{"compound": "RuPtNi₂Al₄", "space_group": "P4/mmm", "system": "point defect Au_Ni (site 1 of 2), sublattice concentration 1/8", "method": "DFT (PBEsol)", "energy of substitution [eV]": 1.07}
{"compound": "BaSrMnO₄", "space_group": "I4mm", "system": "point defect Pb_Sr, sublattice concentration 1/4", "method": "r2SCAN meta-GGA", "energy of substitution [eV]": 4.13}
{"compound": "CsGaP", "space_group": "Immm", "system": "point defect Ge_P, sublattice concentration 1/10", "method": "DFT (PBEsol)", "energy of substitution [eV]": 1.19}
{"compound": "Cu2ZnSiS2Te2", "space_group": "Fmm2", "system": "Se substituting for S, 1 in 8", "method": "DFT (PBEsol)", "energy of substitution [eV]": 0.28}
{"compound": "SrAg₂S₂", "space_group": "P-3m1", "system": "point defect Na_Sr, sublattice concentration 1/9", "method": "r2SCAN+SOC", "energy of substitution [eV]": 3.19}
{"compound": "Mg₃Pd₃In", "space_group": "R-3m", "system": "point defect Au_Pd, sublattice concentration 1/12", "method": "PET-OMat-S (machine-learned potential)", "energy of substitution [eV]": 0.43}
{"compound": "HfRuRhIn", "space_group": "F-43m", "system": "point defect Ga_In, sublattice concentration 1/8", "method": "HSE06 hybrid DFT", "energy of substitution [eV]": -0.55}
{"compound": "InAl5N3P3", "space_group": "P3m1", "system": "Si substituting for N (site 1 of 3), 1 in 12", "method": "DFT (PBEsol)", "energy of substitution [eV]": 4.01}
{"compound": "VPt8", "space_group": "I4/mmm", "system": "Ge substituting for Pt (next to 10 Pt and 2 V), 1 in 24", "method": "OFR2", "remark": "doubtful: it includes the strain energy of another functional's geometry", "energy of substitution [eV]": -0.24}
{"compound": "Co2Al2Si", "space_group": "P-3m1", "system": "In substituting for Al, 1 in 12", "method": "optB86b-vdW", "remark": "doubtful: it includes the strain energy of another functional's geometry", "energy of substitution [eV]": 1.29}
{"compound": "ScPt₂Si₂", "space_group": "P4/nmm", "system": "point defect Sn_Si (4-fold site), sublattice concentration 1/16", "method": "r2SCAN+rVV10", "energy of substitution [eV]": 1.13}
{"compound": "L12 PtNi₃", "system": "point defect Ga_Pt, sublattice concentration 1/8", "method": "DFT (PBEsol)", "energy of substitution [eV]": -0.86}